Calculated properties

GeScBiTe4 (space group I-4m2, No. 119) | DFT (r2SCAN) | density: 6.249 g/cm³ | mean distance to the nearest neighbour: 2.940 Å | lattice constant a: 6.069 Å | lattice constant c: 12.08 Å | mean distance from Sc to its 6 nearest neighbours: 2.998 Å | mean distance from Bi to its 6 nearest neighbours: 3.062 Å
MgCdHgTe3 (space group C222, No. 21) | PET-MAD-S 1.6+D3(BJ) (machine-learned potential) | shear modulus (Hill average): 11.19 GPa | Young's modulus (Hill average): 30.70 GPa | highest zone-centre vibration of the computed cell: 267.2 cm⁻¹ | energy of mixing from MgHg2Te3 and MgCd2Te3 in the I-4m2 structure: -0.022 meV/atom | Poisson's ratio (Hill average): 0.371 | longitudinal speed of sound in a polycrystal: 3.060 km/s
GdSc4In3O12 (space group P3m1, No. 156) | DFT (PBE) | net moment: 0.3 μB/atom
NbTi3C4 (space group Pmmm), N substituting for C (site 3 of 3), 1 in 16 | DFT (PBEsol) | substitution energy: -1.9 eV
HfSSe (space group P2/m), sheet, 4 layers | SevenNet-0+D3(BJ) (machine-learned potential) | cleavage energy: 0.4 J/m2
LiMoC2 (space group R-3m) | PET-OMAD-S (machine-learned potential) | energy of formation: 0.6 eV/atom
Sn4S5Se3 (space group Pm, No. 6) | PET-OMAD-S+D3(BJ) (machine-learned potential) | bulk modulus: 42 GPa
hexagonal tungsten mononitride (space group P-6m2, No. 187) | DFT (r2SCAN) | density of states within about 0.2 eV of the Fermi level: 0.481 states/eV per atom | mean Fermi velocity: 7.433 10⁵ m/s
Hf3Si3N8 (space group R3, No. 146) | DFT (PBEsol) | theoretical band gap: 2.7 eV
CsRbPdHgI6 (space group I-4m2, No. 119) | DFT (PBE) | theoretical band gap: 0.9 eV
Ti2Ta2NbVC6 (space group Amm2, No. 38), neutral vacant carbon site (site 5 of 6), 24-atom cell, from the pure elements | MS2 (remark: doubtful: it includes the strain energy of another functional's geometry) | defect formation energy: 0.6 eV
CdAl2 (space group Immm) | RPBE (remark: doubtful: it relaxed to a cell whose proportions differ from the given one's by over 8%) | lowest optical phonon at the zone centre (negative if imaginary): 76.82 cm⁻¹